DFT results

Formula & Case & Theory & Remark & Result \\
\hline
oxygen vacancy near the interface of (0001)-oriented GaN with Al₂O₃ & 3.6 Å inside the a-Al₂O₃ layer, measured from interface 1 with the Ga-face (0001) of GaN, site bonded to 3 Al atoms & HSE06 & one site in one model; a metastable level; a lower structure may be missing; this method missed its lab check & E(+2/+1) − EV, with EV of GaN 2.71 eV; trap level (+2/+1) below EC of GaN 0.50 eV; (+2/+1) charge transition level above the a-Al₂O₃ VBM 3.52 eV; (+2/+1) charge transition level below the CBM of amorphous Al₂O₃ 1.92 eV \\
O vacancy in the near-interface region of SiO₂ on polar-face GaN & 4.1 Å inside the a-SiO₂ layer, measured from interface 2 with the N-face (0001̄) of GaN, site bonded to 2 Si atoms & HSE06 & one site in one model; this method missed its lab check & E(+2/0) − EV, with EV of GaN 0.95 eV; trap level (+2/0) below EC of GaN 2.26 eV; (+2/0) charge transition level above the a-SiO₂ VBM 1.98 eV; (+2/0) charge transition level below the CBM of amorphous SiO₂ 5.49 eV \\
a Si dangling bond (backed by three N) near the interface of Si3N4 on the polar faces of GaN & 5.1 Å into the amorphous Si3N4 from interface 2, the N face, (000-1), of GaN against Si3N4 & TASK & one site in one model; the glass itself may hold the carrier; the same calculation in HSE06 missed its lab check & E(0/-1) − EV, with EV of GaN 2.77 eV \\